Calculated properties

anatase TiO2 (I41/amd), Fe on Ti's site, charge +2, spin 2, about Cs symmetry, nucleus: Fe with 6 O at 1.78 to 1.90 Å, part of the defect and with the most spin by HSE06 (remark: transition-metal guests' couplings missed their lab check; a lower, rearranged state exists; the orbital term is left out, and may be large) => ⁵⁷Fe hyperfine principal value of smallest magnitude -10.9 MHz, ⁵⁷Fe hyperfine principal value of intermediate magnitude -12.3 MHz, ⁵⁷Fe hyperfine A-tensor principal value (largest in magnitude) -12.7 MHz, core-polarization contribution to the ⁵⁷Fe isotropic hyperfine coupling constant -23.0 MHz